bare Si0.5Ge0.5(100), with buckled dimers (p(2×2)), one impact of a neutral 25 eV Ar atom, incident along the normal, on a line that passes 0.68 Å from Ge 4.4 Å below the top and 1.25 Å from Si 5.8 Å below the top, slab at 0 K, depths below the host's highest atom, negative above it by r²SCAN molecular dynamics (remark: the slab is thin for this impact; one trajectory, not a mean) → depth of the projectile (at 425.2 fs) -2.37 Å
graphite(0001), one impact of a neutral 36 eV Ar atom, incident along the normal, aimed at a point 0.1 Å from the middle of the widest gap between the top atoms, on a line that passes 1.32 Å from C at the top and 1.36 Å from C at the top, slab at 0 K, depths below the host's highest atom, negative above it by r²SCAN molecular dynamics (remark: one trajectory, not a mean) → depth of the projectile (at 59.1 fs) -1.27 Å, depth of the projectile (at 76.5 fs) -1.93 Å, depth of the projectile (at 92.1 fs) -2.58 Å, depth of the projectile (at 107.7 fs) -3.26 Å
clean Pt(111) surface, one impact of a neutral 6.8 eV Xe atom, incident at 30° from the normal, on a line that passes 0.53 Å from Pt at the top and 0.58 Å from Pt 2.3 Å below the top, slab at 0 K, depths below the host's highest atom, negative above it by r²SCAN molecular dynamics (remark: one trajectory, not a mean) → depth of the projectile (at 1.3 fs) -4.36 Å, depth of the projectile (at 24 fs) -3.74 Å, depth of the projectile (at 44.4 fs) -3.17 Å, depth of the projectile (at 65 fs) -2.61 Å, depth of the projectile (at 86.6 fs) -2.06 Å, depth of the projectile (at 107.6 fs) -1.73 Å
a-SiO$_{2}$ surface model carrying 1.4 free OH per square nanometre, one impact of a neutral 50 eV Ar atom, incident at 30° from the normal, on a line that passes 1.84 Å from O 1.0 Å below the top and 1.53 Å from O 2.8 Å below the top, slab at 0 K, at the moment of the greatest force on the projectile by r²SCAN molecular dynamics (remark: the slab is thin for this impact; one trajectory, not a mean; a learned potential made the glass) → depth of the projectile (below the host's highest atom, negative above it) 7.64 Å
initially bare Si(100), with buckled dimers (p(2×2)), after adding 10.2 Cl per nm², one impact of a neutral 25 eV Ar atom, incident along the normal, aimed at a point 0.1 Å from the highest Si atom, on a line that passes 1.85 Å from Cl 1.0 Å above the top and 0.10 Å from Si at the top, slab at 0 K, depths below the host's highest atom, negative above it by r²SCAN molecular dynamics (remark: one trajectory, not a mean) → depth of the projectile (at 1.2 fs) -4.20 Å, depth of the projectile (at 7.1 fs) -3.55 Å, depth of the projectile (at 13.1 fs) -2.90 Å, depth of the projectile (at 19.2 fs) -2.26 Å, depth of the projectile (at 26.5 fs) -1.63 Å, depth of the projectile (at 30.4 fs) -1.42 Å
clean W(110) surface, one impact of a neutral 25 eV F atom, normally incident, aimed 0.87 Å from a top-layer W atom and 0.84 Å from one 2.1 Å deep, substrate temperature 0 K, depths relative to the highest substrate atom, negative above it by r²SCAN molecular dynamics (remark: one trajectory, not a mean) → depth of the projectile (at 0.5 fs) -3.01 Å, depth of the projectile (at 4.3 fs) -2.38 Å, depth of the projectile (at 8 fs) -1.75 Å, depth of the projectile (at 11.8 fs) -1.12 Å, depth of the projectile (at 13.8 fs) -0.88 Å, depth of the projectile (at 17 fs) -0.72 Å
clean Mo(110) surface, one impact of a neutral 25 eV Ar atom, normally incident, aimed 0.87 Å from a top-layer Mo atom and 0.84 Å from one 2.1 Å deep, substrate temperature 0 K, depths relative to the highest substrate atom, negative above it by r²SCAN molecular dynamics (remark: one trajectory, not a mean) → depth of the projectile (at 1.2 fs) -4.12 Å, depth of the projectile (at 7.1 fs) -3.47 Å, depth of the projectile (at 13 fs) -2.82 Å, depth of the projectile (at 19 fs) -2.17 Å, depth of the projectile (at 25.3 fs) -1.53 Å, depth of the projectile (at 30 fs) -1.19 Å
clean monoclinic HfO$_{2}$($\bar{1}$11) surface, one impact of a neutral 25 eV H atom, incident along the normal, on a line that passes 0.80 Å from O 1.2 Å below the top and 1.59 Å from Hf 1.2 Å below the top, slab at 0 K, at the moment of the greatest force on the projectile by r²SCAN molecular dynamics (remark: the slab is thin for this impact; one trajectory, not a mean) → depth of the projectile (below the host's highest atom, negative above it) 8.15 Å